{"compound": "Ga1 N1", "system": "vacancy-hydrogen pair (V_N–Hᵢ), spin magnetic moments of 0 and 1 μB in charge states +2 and +1, respectively", "method": "r2SCAN", "remark": "one charge is never the lowest (negative U); one vibration describes it poorly; such barriers missed their lab check, and real ones can be far lower", "classical thermal barrier for hole capture from the 1D configuration-coordinate model, starting charge state +1 [eV]": 0.19}
{"compound": "β-Si3N4", "space_group": "P63/m", "system": "vacancy of N next to a vacancy of Si, on the N site with 3 Si neighbours at a mean 1.73 Å, net spin 1 μB at charge 0 and 0 μB at charge -1, in a metastable form at charge -1", "method": "HISS", "remark": "from an extrapolated curve; such barriers missed their lab check, and real ones can be far lower", "classical thermal barrier for hole capture from the 1D configuration-coordinate model, starting charge state -1 [eV]": 0.50}
{"compound": "baddeleyite-type HfO₂", "system": "gold atom occupying a hafnium lattice site (Au_Hf), spin magnetic moments of 1 and 0 μB in charge states 0 and -1, respectively", "method": "DD-r2SCAN", "remark": "one charge is never the lowest (negative U); the host also self-traps holes; from an extrapolated curve; such barriers missed their lab check, and real ones can be far lower", "classical thermal barrier for hole capture from the 1D configuration-coordinate model, starting charge state -1 [eV]": 0.03}
{"compound": "Si", "system": "gold-antimony pair (Au_Si–Sb_Si), spin magnetic moments of 1 and 2 μB in charge states +1 and 0, respectively", "method": "HISS", "remark": "the spin is unsure; the carrier changes its orbital on the way; from an extrapolated curve; such barriers missed their lab check, and real ones can be far lower", "classical electron capture barrier at charge +1 from the configuration coordinate diagram [eV]": 1.71, "classical thermal barrier for hole capture from the 1D configuration-coordinate model, starting charge state 0 [eV]": 0.10}
{"compound": "beta-Ga₂O₃", "system": "gallium-site vacancy (V_Ga), Ga sublattice position coordinated by 4 O atoms, mean separation 1.84 Å, total spin magnetization 1 μB (charge state 0), 2 μB (charge state -1), metastable state of the 0 defect", "method": "r2SCAN", "remark": "one charge is never the lowest (negative U); may be a broken-symmetry spin state; such barriers missed their lab check, and real ones can be far lower", "classical electron capture barrier at charge 0 from the configuration coordinate diagram [eV]": 1.25}
{"compound": "quartz (SiO₂)", "space_group": "P3₂21, no. 154", "system": "gallium-hydrogen pair (Ga_Si–Hᵢ), M_tot = 1 μ_B at q = -1, M_tot = 0 μ_B at q = -2, metastable state at q = -1", "method": "HISS", "remark": "one charge is never the lowest (negative U); the pair isn't bound at some charges; one vibration describes it poorly; such barriers missed their lab check, and real ones can be far lower", "classical electron capture barrier at charge -1 from the configuration coordinate diagram [eV]": 0.01, "Marcus-theory energy barrier to electron capture, initial charge -1 [eV]": 0.01}
{"compound": "hafnon (HfSiO₄)", "system": "phosphorus atom occupying a silicon lattice site (P_Si), spin magnetic moments of 1 and 0 μB in charge states -2 and -3, respectively", "method": "r2SCAN", "remark": "one charge is never the lowest (negative U); it has rearranged away from the named sites; one vibration describes it poorly; such barriers missed their lab check, and real ones can be far lower", "classical electron capture barrier at charge -2 from the configuration coordinate diagram [eV]": 0.51, "Marcus-theory energy barrier to electron capture, initial charge -2 [eV]": 0.12, "Marcus hole-capture barrier, q = -3 [eV]": 1.24}
{"compound": "4H-SiC", "system": "silicon-on-carbon antisite (Si_C), at the k site of C, total magnetic moment 1 μ_B for q = +1 and 0 μ_B for q = 0", "method": "DD-r2SCAN", "remark": "from an extrapolated curve; such barriers missed their lab check, and real ones can be far lower", "classical thermal barrier for hole capture from the 1D configuration-coordinate model, starting charge state 0 [eV]": 0.01}
{"compound": "Ga1 In1 O4 Zn1", "space_group": "P2/m, no. 10", "system": "zinc-site vacancy (V_Zn), cation-ordered structure, total magnetic moment 1 μB for q = -1 and 0 μB for q = -2", "method": "HSE06", "remark": "one charge is never the lowest (negative U); the carrier changes its orbital on the way; such barriers missed their lab check, and real ones can be far lower", "classical electron capture barrier at charge -1 from the configuration coordinate diagram [eV]": 0.12, "Marcus-theory energy barrier to electron capture, initial charge -1 [eV]": 0.25, "Marcus hole-capture barrier, q = -2 [eV]": 0.01}